* Cd₃SSe₂ (P3̄m1, trigonal), (101̄0)-oriented surface, film 6.8 angstroms in thickness: optB88-vdW electron affinity 4.0 eV
* TaW₃Mo₂ intermetallic (Amm2, orthorhombic): GGA-PBE (remark: doubtful: it includes the strain energy of another functional's geometry) energy of formation -0.1 eV/atom
* Ti3Ag (Pm-3m), (111) surface, 7.0 Å film: DFT-LDA (remark: doubtful: it includes the strain energy of another functional's geometry) surface energy 2.0 J/m2
* BaSr2Hf3O9 (P4/mmm), neutral Hf vacancy (site 1 of 2), 30-atom cell: DFT-LDA (remark: doubtful: the moment doesn't fit the electron count, so bands are partly filled on this k-mesh) net spin moment of the cell 3.893 μB, largest spin moment on one atom 0.559 μB
* wurtzite AlN, neutral O interstitial defect, 48-atom host supercell, chemical potentials taken from the elemental phases: GGA-PBEsol defect formation energy 1.2 eV
* lanthanum yttrium lutetium oxide La₂YLuO₆ (P3m1, trigonal): GGA-PBE energy of formation -3.4 eV/atom
* InGa₂As₂Sb (P3m1, trigonal), (112̄0)-oriented surface, film 8.5 angstroms in thickness: GGA-PBEsol (remark: doubtful: the k-points may have missed a band edge, or a crossing of bands) electron affinity 3.8 eV
* MgCd3Zn2S6 (P3m1), In substituting for Zn (site 2 of 2), 1 in 6: GGA-PBEsol (remark: doubtful: the moment doesn't fit the electron count, so bands are partly filled on this k-mesh) calculated widest gap near the Fermi level 0.872 eV, calculated gap between filled and empty levels 0.000 eV
* iron chloride FeCl₂ (P4₂/mnm, tetragonal): GGA-PBE (remark: not the ground state) lattice constant a 5.939 Å, lattice constant c 3.589 Å, density 3.325 g/cm³, mean distance to the nearest neighbour 2.447 Å, shortest distance between two atoms 2.447 Å; vs experiment: FeCl2 (lawrencite, R-3m): density = 3.16 g/cm³ (specific gravity)
* α-cristobalite-like CO₂, (001)-oriented surface, film 4.2 angstroms in thickness: DFT-LDA electron affinity 4.2 eV
* fluorite CaF₂: GGA-PBE lattice constant a 5.511 Å; vs experiment: a = 5.463 Å (cubic, 300 K)
* Na₄Zn₂SnGeO₈ (P1̄, triclinic): GGA-PBE mean distance from Sn to its 6 nearest neighbours 2.115 Å
* molybdenum sulfide MoS₂, neutral vacant S site in a sheet, -2.4% in-plane biaxial strain, 36-atom supercell, S-rich conditions: GGA-PBE defect formation energy 2.3 eV
* sodium aluminum silicide NaAlSi (P4/nmm, tetragonal), Ge atom occupying an Al lattice site, substituted fraction x = 1/8: DFT-LDA (remark: doubtful: it includes the strain energy of another functional's geometry) substitution energy 0.6 eV
* In₂AlP₂As (P3m1, trigonal), Zn atom occupying an Al lattice site, at a (0001) biaxial strain of +1.5% (ordered structure's axes), site fraction 1/4: PBE+U calculated widest gap near the Fermi level 0.581 eV, calculated gap between filled and empty levels 0.000 eV
* Sn3N4 (P31c), neutral N vacancy (site 1 of 4), 28-atom cell, Sn-rich: PET-OMat-S (machine-learned potential) defect formation energy 1.4 eV